First-principles data

monoclinic HfO₂(1̄11) hydroxylated to 2.3 bridged and 2.3 terminal OH groups/nm², O atom (in CH3O3S; bonded to S, and to Hf of the surface; one of 2 alike) of the adsorbed product of the step OH* + MeSO3H → O3SMe* + H2O, coverage = 0.76/nm2
functional: r2SCAN ΔSCF on r2SCAN+rVV10 geometries
remark: not checked against measurements; the product may have lower forms
O 1s core-level shift vs. S-bonded O in gaseous MeSO3H: -0.93 eV
initial-state part of the O 1s shift (relative to O bonded to S in gaseous MeSO3H): 0.68 eV
final-state (screening) part of the O 1s shift (relative to O bonded to S in gaseous MeSO3H): -1.61 eV

intermediate in the aqueous cleavage of the Si-O bond of Si(OSiH3)2(CH3)-OSiH3 (a cluster model of a low-k organosilicate) by HF2⁻ with NH4⁺, 3 further explicit waters, etchant at 1 mol/L, its parts already together, associative path; at this point: adduct
functional: B3LYP-D4/C-PCM
distance between the central Si and the leaving O: 1.693 angstrom
Si–F bond distance (new bond): 1.776 angstrom
∠(new ligand–central atom–leaving group): 88 deg